InS [Pnnm], +1.6% biaxial strain in the (001) plane, other dimensions held
functional: r2SCAN
mean nearest-neighbour (NN) spacing: 2.543 Å
shortest center-to-vertex distance in the S coordination polyhedron: 2.543 Å
distance from S to its farthest first-shell neighbor: 2.558 Å

Sn2PbSiO8 [Cmmm], on the lattice of Sn2GeSiO8
functional: r2SCAN
mean nearest-neighbour (NN) spacing: 1.856 Å
mean bond length between the Pb site and its 6 nearest neighbours: 2.075 Å

orthorhombic O (oxygen) [Cmcm, No. 63], 6 GPa
functional: r2SCAN+D3(BJ)
remark: doubtful
mean nearest-neighbour (NN) spacing: 1.201 Å
shortest center-to-vertex distance in the O coordination polyhedron: 1.201 Å
distance from O to its farthest first-shell neighbor: 1.201 Å
relative volume change: -17.45 %

trigonal HfZrPtSe$_6$ [P3m1, No. 156], under +3.38% shear between [11$\bar{2}$0] and [1$\bar{1}$00]
functional: r2SCAN+D3(BJ)
mean nearest-neighbour (NN) spacing: 2.608 Å
shortest center-to-vertex distance in the Zr coordination polyhedron: 2.667 Å
distance from Zr to its farthest first-shell neighbor: 2.697 Å

trigonal PbSi$_2$Ge$_3$ [P3m1, No. 156], at the lattice parameters of SnSi$_2$Ge$_3$
functional: r2SCAN
mean nearest-neighbour (NN) spacing: 2.427 Å
mean bond length between the Pb site and its 4 nearest neighbours: 2.623 Å

cubic CsSrIrH$_6$ [F$\bar{4}$3m, No. 216], at the lattice parameters of CsBaIrH$_6$
functional: r2SCAN
mean nearest-neighbour (NN) spacing: 1.972 Å
mean bond length between the Sr site and its 12 nearest neighbours: 2.991 Å

Zr2Mo2CN3 [Cmmm], on the lattice of Zr2Nb2CN3
functional: r2SCAN
mean nearest-neighbour (NN) spacing: 2.173 Å
mean bond length between the Mo site and its 6 nearest neighbours: 2.274 Å

MoNi3 [Pmmm], on the lattice of MoPt3
functional: r2SCAN
mean nearest-neighbour (NN) spacing: 2.698 Å
mean bond length between the Ni site and its 12 nearest neighbours: 2.787 Å

orthorhombic Zn$_3$Se$_2$Te [Imm2, No. 44], +3% (001) biaxial strain, out-of-plane dimension fixed
functional: r2SCAN
mean nearest-neighbour (NN) spacing: 2.529 Å
shortest center-to-vertex distance in the Zn coordination polyhedron: 2.501 Å
distance from Zn to its farthest first-shell neighbor: 2.687 Å

Fe2Co [P-3m1], +3% biaxial strain in the (0001) plane, other dimensions held
functional: r2SCAN
mean nearest-neighbour (NN) spacing: 2.461 Å
shortest center-to-vertex distance in the Fe coordination polyhedron: 2.461 Å
distance from Fe to its farthest first-shell neighbor: 2.524 Å

rhombohedral TlMnF$_6$ [R$\bar{3}$, No. 148], at the lattice parameters of TlCoF$_6$
functional: r2SCAN
remark: doubtful: the run may have ended in a false, metastable or unconverged electronic or spin state
mean nearest-neighbour (NN) spacing: 1.880 Å
mean bond length between the Mn site and its 6 nearest neighbours: 1.805 Å

monoclinic Ca$_3$Cd$_2$As$_4$ [C2/m, No. 12], at the lattice parameters of Ca$_3$Cd$_2$P$_4$
functional: r2SCAN
mean nearest-neighbour (NN) spacing: 2.704 Å
mean first-shell distance at the As site: 2.805 Å

trigonal GeSi$_{10}$C [P3m1, No. 156], -3% (0001) biaxial strain, out-of-plane dimension fixed
functional: r2SCAN
mean nearest-neighbour (NN) spacing: 2.205 Å
shortest center-to-vertex distance in the C coordination polyhedron: 1.902 Å
distance from C to its farthest first-shell neighbor: 1.902 Å

monoclinic InGaSSe [Cm, No. 8], -2.25% (001) biaxial strain, out-of-plane dimension fixed
functional: r2SCAN+D3(BJ)
mean nearest-neighbour (NN) spacing: 2.428 Å
shortest center-to-vertex distance in the Ga coordination polyhedron: 2.346 Å
distance from Ga to its farthest first-shell neighbor: 2.571 Å

tetragonal Ti$_4$Al$_3$ [I4/mmm, No. 139], at the lattice parameters of V$_4$Al$_3$
functional: r2SCAN
mean nearest-neighbour (NN) spacing: 2.624 Å
mean bond length between the Ti site and its 9 nearest neighbours: 2.672 Å

tetragonal TaV$_2$Mo$_5$ [I4/mmm, No. 139], at the lattice parameters of TaNb$_2$Mo$_5$
functional: r2SCAN
mean nearest-neighbour (NN) spacing: 2.752 Å
mean bond length between the V site and its 8 nearest neighbours: 2.750 Å

CaF2 [Fm-3m], +1.5% uniaxial strain along [110], other dimensions held
functional: r2SCAN
mean nearest-neighbour (NN) spacing: 2.358 Å
shortest center-to-vertex distance in the Ca coordination polyhedron: 2.358 Å
distance from Ca to its farthest first-shell neighbor: 2.376 Å

Pb3CdS2Se2 [R3m], +3.6% shear strain between [11-20] and [1-100]
functional: HSE06
mean nearest-neighbour (NN) spacing: 2.865 Å
shortest center-to-vertex distance in the Pb coordination polyhedron: 2.864 Å
distance from Pb to its farthest first-shell neighbor: 3.112 Å

orthorhombic Hg$_4$CdSe$_4$Te [Imm2, No. 44], at the lattice parameters of Hg$_4$ZnSe$_4$Te
functional: r2SCAN
mean nearest-neighbour (NN) spacing: 2.654 Å
mean bond length between the Cd site and its 4 nearest neighbours: 2.699 Å

orthorhombic TaNb$_2$Co$_2$Mo [Cmmm, No. 65], at the lattice parameters of TaNb$_2$W$_2$Mo
functional: r2SCAN
mean nearest-neighbour (NN) spacing: 2.741 Å
mean bond length between the Co site and its 8 nearest neighbours: 2.769 Å

tetragonal Cs$_5$AuCl$_4$ [I4/mmm, No. 139], at the lattice parameters of Cs$_5$AuBr$_4$
functional: r2SCAN
mean nearest-neighbour (NN) spacing: 3.608 Å
mean bond length between the Cl site and its 6 nearest neighbours: 3.646 Å

cubic rubidium hexafluorogermanate
functional: r2SCAN
mean nearest-neighbour (NN) spacing: 2.080 Å
cell length a: 8.493 Å
mean bond length between the Rb site and its 12 nearest neighbours: 3.019 Å

CoSn2 [I4/mcm], +3% uniaxial strain along [110], other dimensions held
functional: r2SCAN
mean nearest-neighbour (NN) spacing: 2.734 Å
shortest center-to-vertex distance in the Co coordination polyhedron: 2.713 Å
distance from Co to its farthest first-shell neighbor: 2.769 Å

cubic AgMgRhH$_6$ [F$\bar{4}$3m, No. 216], at the lattice parameters of NaMgRhH$_6$
functional: r2SCAN
mean nearest-neighbour (NN) spacing: 1.814 Å
mean bond length between the Ag site and its 12 nearest neighbours: 2.404 Å

rhombohedral SrCa [R$\bar{3}$m, No. 166], at the lattice parameters of BaCa
functional: r2SCAN
mean nearest-neighbour (NN) spacing: 4.186 Å
mean bond length between the Sr site and its 12 nearest neighbours: 4.214 Å

Ca2MgPAs [Cmc21], +2.4% biaxial strain in the (010) plane, other dimensions held
functional: r2SCAN
mean nearest-neighbour (NN) spacing: 2.738 Å
shortest center-to-vertex distance in the Mg coordination polyhedron: 2.561 Å
distance from Mg to its farthest first-shell neighbor: 2.758 Å

orthorhombic Sr$_4$Au$_4$As$_3$P [Imm2, No. 44], -1.5% (001) biaxial strain, out-of-plane dimension fixed
functional: HSE06
mean nearest-neighbour (NN) spacing: 2.677 Å
shortest center-to-vertex distance in the As coordination polyhedron: 2.491 Å
distance from As to its farthest first-shell neighbor: 2.506 Å

tetragonal VNi$_2$Zn [P4/mmm, No. 123], at the lattice parameters of VRu$_2$Zn
functional: r2SCAN
mean nearest-neighbour (NN) spacing: 2.573 Å
mean bond length between the Ni site and its 14 nearest neighbours: 2.757 Å

monoclinic AlSbO$_4$ (aluminium antimonate) [P2/c, No. 13], at the lattice parameters of AlVO$_4$
functional: r2SCAN
mean nearest-neighbour (NN) spacing: 1.838 Å
mean bond length between the Sb site and its 6 nearest neighbours: 1.949 Å

Sc2InGaN4 [Pm], on the lattice of Sc2InAlN4
functional: HSE06
mean nearest-neighbour (NN) spacing: 2.016 Å
mean bond length between the Ga site and its 4 nearest neighbours: 1.976 Å

LuNa2GaS4 [I-4], on the lattice of LuAg2GaS4
functional: HSE06
mean nearest-neighbour (NN) spacing: 2.381 Å
mean bond length between the Na site and its 4 nearest neighbours: 2.630 Å

cubic MgCu$_2$Cd [Fm$\bar{3}$m, No. 225], at the lattice parameters of MgCu$_2$In
functional: r2SCAN
mean nearest-neighbour (NN) spacing: 2.727 Å
mean bond length between the Cd site and its 8 nearest neighbours: 2.727 Å